Computed values

With DD-r2SCAN, we obtain for Al on Hf's site next to Y on Hf's site in HfO2 in Pca21 (in its lowest form at each charge) (remark: not checked against measurements) a relaxation volume (charge 0) of 6.6 Å³, a slope of the formation energy with tensile biaxial strain in the (001) plane (charge 0) of -83 meV/% and a slope of the formation energy with tensile strain under uniaxial stress along [100] (charge 0) of 11 meV/%.
Calculations on gas-phase ligand exchange between BBr(CH₂CH₃)₂ and Zn(C₂H₅)₂ to form B(CH₂CH₃)₃ and Zn(C₂H₅)Br with transition-state theory with Eckart tunneling on PW6B95-D3(BJ)//ωB97X-D3(BJ) (remark: not checked against measurements; overstated, as the saddle lies below the reactants) yield a log10 of the rate constant in cm³ molecule⁻¹ s⁻¹ (100 °C, high-pressure limit) of -16.4, a log10 of the rate constant in cm³ molecule⁻¹ s⁻¹ (200 °C, high-pressure limit) of -16.4, a log10 of the rate constant in cm³ molecule⁻¹ s⁻¹ (300 °C, high-pressure limit) of -16.3 and a log10 of the rate constant in cm³ molecule⁻¹ s⁻¹ (400 °C, high-pressure limit) of -16.3.
Calculations on an O vacancy with added S near the interface of amorphous Al₂O₃ on β-Ga₂O₃(-201) (1.1 Å into the amorphous Al2O3 from interface 1) with HISS (remark: one site in one model; not checked against measurements) yield a binding energy (positive if bound) relative to a free S atom (charge +1 before and after) of 3.50 eV, a binding energy (positive if bound) relative to a free S atom (charge 0 before and after) of 5.43 eV and a binding energy (positive if bound) relative to a free S atom (Fermi level at the CBM of β-Ga2O3) of 5.43 eV.
Calculations on an O atom (neighbours Ga at 1.90 Å (which has 4 O), Ga at 1.94 Å (4 O), Zn at 2.00 Å (4 O); 1.95 Å from the defect) at an O vacancy (charge +2; the missing O was bonded to 2 Ga and 1 Zn; nearest metals Zn at 1.8 Å, Ga at 2.1 Å, Ga at 2.6 Å, Zn at 3.0 Å and Ga at 3.3 Å) in a-Ga-Zn-O (cation ratio Ga:Zn = 2:1) (1 eV broadening, energy scale calibrated to ZnO's measured peak) with r2SCAN with half a core hole (remark: such values missed their lab check; a learned potential made the glass) yield an onset of the O K-edge absorption (where the cross-section reaches 0.25 Mb) of 532.48 eV, a centroid of the O K-edge absorption (over 528 to 548 eV) of 538.72 eV, a peak energy of the O K-edge absorption (1st of 3 peaks) of 534.5 eV, a peak energy of the O K-edge absorption (2nd of 3 peaks) of 537.7 eV and a peak energy of the O K-edge absorption (3rd of 3 peaks) of 542.1 eV.
With r2SCAN+rVV10, we obtain for clean hexagonal La₂O₃(0001) after uptake of 1.7 HF/nm² (1.20 nm² cell) (remark: a rebuilt layer, which a real surface needn't reach; from a provisional projection) a mean F-La ICOHP (added F bonded to 3 La, with at least one of those over 0.6 Å above it) of -2.05 eV and a mean F-La bond order ICOBI (added F bonded to 3 La, with at least one of those over 0.6 Å above it) of 0.22.
With RPBE//rev-vdW-DF2, we obtain for CH₂CH₂OH on acac-precovered Rh(111) (1.9 acac/nm²) (1.57 nm² cell, acac: acetylacetonate) (remark: the same calculation in rev-vdW-DF2 missed its lab check on clean surfaces; the clean surface's cell may differ in width) a change in adsorption energy from the clean surface (positive if weaker) of 0.14 eV.
With r2SCAN, we obtain for an O atom (bonded to 2 Ga and 1 Zn; 2.06 Å from the defect) at an O vacancy (charge +2; the missing O was bonded to 1 In, 1 Ga and 2 Zn; nearest metals Ga at 2.2 Å, Zn at 2.2 Å, Zn at 2.3 Å, In at 2.5 Å and Zn at 2.9 Å) in amorphous multicomponent oxide with In, Ga and Zn cations in a mole ratio of 1:3:6 (remark: such values missed their lab check; a learned potential made the glass) a quadrupole coupling C_Q of ¹⁷O of 4.91 MHz and a field-gradient asymmetry η of 0.54.
With r2SCAN-D4//ωB97X-D3(BJ), we obtain for the gas-phase protolysis MoO2(acac)2 + H2O2 → MoO2(acac)(OOH) + Hacac (Hacac: acetylacetone (enol), acac: acetylacetonate) (remark: the same calculation in ωB97M-V missed its lab check on transition metals' reaction enthalpies) a reaction enthalpy at 298 K of 16.7 kJ/mol.